Within DD-RSH-CAM, Br on the C site in B4C (space group Cm) (on the 2a site with 4 B neighbours at a mean 1.56 Å) (remark: this charge state isn't settled) is found to have a nearest-neighbour Br–B distance, charge state -2 of 1.94 Å, a magnitude of the Br displacement from its lattice site for defect charge -2 of 0.41 Å, a nearest-neighbour Br–B distance, charge state -3 of 1.95 Å and a magnitude of the Br displacement from its lattice site for defect charge -3 of 0.42 Å.